First-principles data

1. CdHgZn3S5 (R3m): Stillinger-Weber (force field) single-crystal elastic constant C44 24.92 GPa
2. Mn3Co3AsP2 (P-62m): MACE-MPA-0 (machine-learned potential) single-crystal elastic constant C44 78.59 GPa, maximum zone-centre vibrational frequency of the computational cell 365.2 1/cm, E_mix (ref. MnCoP and MnCoAs, both P-62m) 22.74 meV per atom
3. Ga7P4Sb3 (R3): PBE single-crystal elastic constant C44 35.71 GPa, maximum zone-centre vibrational frequency of the computational cell 342.0 1/cm, Poisson's ratio (Hill) 0.229, hardness (Vickers, empirical estimate) 6.026 GPa, polycrystalline longitudinal sound velocity 4.883 km/s, transverse sound velocity vt of the polycrystalline aggregate 2.894 km/s
4. Pb3SSeTe (P3m1): PET-OMAD-S (machine-learned potential) single-crystal elastic constant C44 42.86 GPa